compound & space group & system & method & remark & result \\
\hline
Fe2NiW & P4/mmm & Al dopant on a Fe site (Al_Fe), 1 in 16 & r²SCAN+rVV10 & - & density of states within about 0.4 eV of the Fermi energy 0.725 states/eV per atom; spin polarization ratio near the Fermi energy 10.23 %; total spin magnetic moment of the cell 15.16 μ_B; largest on-site spin moment 2.215 μ_B \\
AlCu2InNi2Ti2 & P-4m2 & W dopant on a Ti site (W_Ti) (14-fold site), 1 in 8 & PBEsol & - & density of states within about 0.4 eV of the Fermi energy 0.440 states/eV per atom \\
AgF6Rh & R-3 & Bi dopant on an Ag site (Bi_Ag), 1 in 4 & r2SCAN & - & density of states within about 0.4 eV of the Fermi energy 0.390 states/eV per atom; spin polarization ratio near the Fermi energy -72.84 %; total spin magnetic moment of the cell 6 μ_B; largest on-site spin moment 0.681 μ_B \\
In3Mg12Pt & P4/mmm & - & r2SCAN & - & density of states within about 0.4 eV of the Fermi energy 0.390 states/eV per atom \\
bcc gold & - & substitutional Co (Co_Au), 6.25% Co & SCAN & doubtful: the run may have ended in a false, metastable or unconverged electronic or spin state & density of states within about 0.4 eV of the Fermi energy 0.509 states/eV per atom; spin polarization ratio near the Fermi energy -44.64 %; total spin magnetic moment of the cell 1.819 μ_B; largest on-site spin moment 2.071 μ_B \\
AuBiMg2Pd4 & R-3m & neutral Mg-on-Bi antisite defect (Mg_Bi), 32-atom cell & vdW-DF3-opt2 & - & density of states within about 0.4 eV of the Fermi energy 0.416 states/eV per atom \\
GaGeMn & P4/nmm & Zr dopant on a Mn site (Zr_Mn), 25% Zr & HSE12 & - & density of states within about 0.4 eV of the Fermi energy 0.256 states/eV per atom; spin polarization ratio near the Fermi energy 29.69 %; total spin magnetic moment of the cell 10.97 μ_B; largest on-site spin moment 4.298 μ_B \\
Co9CuIr15Ru11 & P31m & - & PBEsol & - & density of states within about 0.4 eV of the Fermi energy 1.086 states/eV per atom; spin polarization ratio near the Fermi energy -0.97 %; largest on-site spin moment 1.423 μ_B \\
MoPtSe8VW & P2 & - & MS2 & - & density of states within about 0.4 eV of the Fermi energy 0.433 states/eV per atom \\
Ge3Sn & R-3m & neutral Ge-on-Sn antisite defect (Ge_Sn), 32-atom cell & r2SCAN & - & density of states within about 0.4 eV of the Fermi energy 0.058 states/eV per atom \\
AlPd4Sr2Zn3 & P-4m2 & neutral Pd-site vacancy (V_Pd) (site 1 of 3), 30-atom cell & HISS & - & density of states within about 0.4 eV of the Fermi energy 0.315 states/eV per atom \\
Te2Zr3 & I4/mmm & neutral Zr-site vacancy (V_Zr) (13-fold site), 25-atom cell & rVV10 & - & density of states within about 0.4 eV of the Fermi energy 0.832 states/eV per atom \\
AlC3HfTi5 & R3m & neutral Ti interstitial (Ti_i), 40-atom cell & SOGGA11 & - & density of states within about 0.4 eV of the Fermi energy 0.550 states/eV per atom \\
Hf2S2SeTe & P1 & neutral interstitial Li (Li_i), 24-atom cell & HSE12 & - & density of states within about 0.4 eV of the Fermi energy 0.206 states/eV per atom \\
Al12Mn & Im-3 & Co dopant on an Al site (Co_Al), 4.17% Co & LDA & - & density of states within about 0.4 eV of the Fermi energy 0.457 states/eV per atom \\
Pd9Sc2Te & P4/mmm & Pt dopant on a Pd site (Pt_Pd) (site 4 of 4), 2.78% Pt & PBEsol & - & density of states within about 0.4 eV of the Fermi energy 0.626 states/eV per atom \\
Ag2GaS3 & Cc & As dopant on a S site (As_S) (site 3 of 3), 1 in 24 & PBEsol & - & density of states within about 0.4 eV of the Fermi energy 0.498 states/eV per atom \\
Cu4Sc3Sn2 & P31m & Zn dopant on a Cu site (Zn_Cu) (9-fold site), 1 in 12 & vdW-DF-cx & - & density of states within about 0.4 eV of the Fermi energy 0.567 states/eV per atom \\
Ge6Ir7Sc4 & Im-3m & - & LDA (VWN) & - & density of states within about 0.4 eV of the Fermi energy 0.409 states/eV per atom \\
PdZn8 & I4/mmm & neutral interstitial H (H_i), 27-atom cell & HSE06 & - & density of states within about 0.4 eV of the Fermi energy 0.208 states/eV per atom \\
Hf2ZrTi3N6 & Cm & - & optB88-vdW & - & density of states within about 0.4 eV of the Fermi energy 0.385 states/eV per atom \\
CHfNZr & P4mm & - & HSE03 & - & density of states within about 0.4 eV of the Fermi energy 0.206 states/eV per atom \\
Ni3Bi2Se2 & C2/m & - & r²SCAN+rVV10 & - & density of states within about 0.4 eV of the Fermi energy 0.330 states/eV per atom \\
BCrZr & P4/nmm & neutral Cr-site vacancy (V_Cr), 24-atom cell & LAK & - & density of states within about 0.4 eV of the Fermi energy 0.741 states/eV per atom \\
orthorhombic tungsten diphosphide & - & Ag dopant on a W site (Ag_W), 25% Ag & OFR2 & doubtful: the average over energy may be far from the value at the Fermi level itself, and can even change the other way & density of states within about 0.4 eV of the Fermi energy 0.276 states/eV per atom \\
In3Mg2Rh & Pmma & neutral Mg-on-Rh antisite defect (Mg_Rh), 24-atom cell & WC & - & density of states within about 0.4 eV of the Fermi energy 0.320 states/eV per atom \\
AlInMg & I4mm & neutral Mg-on-Al antisite defect (Mg_Al), 27-atom cell & HSE06 & - & density of states within about 0.4 eV of the Fermi energy 0.384 states/eV per atom \\
S2Se4Sn2Ta & P3m1 & neutral Ta-site vacancy (V_Ta), 36-atom cell & HSE06+D3(BJ) & - & density of states within about 0.4 eV of the Fermi energy 0.157 states/eV per atom \\
AgAs2AuBa2 & P-6m2 & - & LDA & - & density of states within about 0.4 eV of the Fermi energy 0.126 states/eV per atom \\
C2Nb2Ti & C2/c & Si dopant on a C site (Si_C), 1 in 12 & PBEsol & - & density of states within about 0.4 eV of the Fermi energy 0.538 states/eV per atom \\
InMg2PtSr & I4mm & neutral In-on-Pt antisite defect (In_Pt), 25-atom cell & WC & - & density of states within about 0.4 eV of the Fermi energy 0.524 states/eV per atom \\
Co5Ru7 & P3m1 & Fe dopant on a Ru site (Fe_Ru) (site 5 of 7), 14.3% Fe & WC & not the ground state & density of states within about 0.4 eV of the Fermi energy 1.200 states/eV per atom; spin polarization ratio near the Fermi energy -14.11 %; total spin magnetic moment of the cell 8.816 μ_B; largest on-site spin moment 2.249 μ_B \\